DFT results

| formula | case | theory | average N–Ga bond length (4 bonds of the defect N, 64-site supercell, single k-point) [angstrom] |
|---|---|---|---|
| cubic GaAs | complex of nitrogen substituting for arsenic and a missing arsenic atom (N_As–v_As), charge state -1, C1 symmetry | PBEsol at r2SCAN's lattice | 2.072 |